DFT results

Calculations on the transition state of the gas-phase ligand exchange Ni(CH2CHCH2)Cp + SiH2Cl2 → NiHCp + SiHCl2CH2CHCH2 (on the singlet surface) with ωB97X-D3(BJ) yield a length of the developing silicon–carbon bond of 2.01 angstrom and a MBO(Si···C) for the bond being formed of 0.73.
With scalar-relativistic r2SCAN, we obtain for a pair of neutral Si and Kr atoms in vacuum (lowest state found, a positive value means Kr is the positive end of the dipole) a μ at 0.2 Å separation of 2.08 D, a μ at 0.25 Å separation of 1.01 D, a μ at 0.3 Å separation of 0.38 D, a μ at 0.35 Å separation of 0.29 D, a μ at 0.4 Å separation of 0.59 D and a μ at 0.45 Å separation of 0.89 D.
With rev-vdW-DF2, we obtain for Al(CH3CH(CH2)CH3)(CH3CH(CH3)O) adsorbed on Al-terminated Al3Ti(110) (remark: this method missed its lab check) an energy of formation from Al(s), CH<sub>4</sub>(g), H<sub>2</sub>O(g) and H<sub>2</sub>(g) of 1.97 eV.
Calculations on F on O's site next to Si on Zr's site in monoclinic ZrO2 (P21/c) (charge +1, on the O site with 3 Zr at 2.05 to 2.16 Å, atom: Si with 5 O at 1.71 to 1.83 Å, part of the defect) with HSE06 ΔSCF on r2SCAN geometries (remark: such values missed their lab check; the frozen core may make Si's shifts 10 to 20% too large) yield a Si 2p XPS chemical shift vs. Si on the Zr site (q = 0) of 0.40 eV.
Calculations on the 8-cation-layer free-standing (111) slab of cubic P-43m HfO<sub>2</sub> (bare slab, symmetry preserved) with one-shot HSE06 on r2SCAN+rVV10 orbitals and geometries (remark: this method missed its lab check; keeps its phase only while its symmetry is held; the k-mesh can miss a band edge) yield an ionization energy (IE) from the bulk VBM to the higher of the two faces' vacuum levels of 8.41 eV and a bulk-referenced ionization potential on the side with the lower vacuum level of 8.36 eV.
Calculations on a slab model of the monoclinic Hf<sub>0.5</sub>Zr<sub>0.5</sub>O<sub>2</sub> (-101) surface (P21/c, free-standing, 8 cation layers) (alternating Hf and Zr planes, 1 HCl adsorbed per 35 Å² cell on each surface) with LDA on r2SCAN+rVV10 geometries (remark: not checked against measurements; sensitive to the arrangement of H) yield a magnitude of the vacuum-level offset between the two faces of 0.00 eV.
Calculations on interstitial nitrogen in Si with G₀W₀@r2SCAN + r2SCAN relaxation energies (remark: a lower state may be missing; not converged with the cell's size; not checked against measurements) yield a (+/0) donor level above the valence band of 0.61 eV and an acceptor ionization energy (0/-) of 0.90 eV. Experiment gives Si (Fd-3m) a defect level below the conduction band of 0.142 eV (for N, donor, implanted at 625 C, possibly interstitial N).
Calculations on the removal of one surface atom as Ru(g) on clean Ru(0001) surface after uptake of 1.3 O atoms/nm² (0.76 nm^2 surface supercell) with RPBE//r2SCAN+rVV10 (remark: not checked against measurements; an upper bound) yield a removal energy at the easiest site found, with any ligands taken from the surface of 7.40 eV.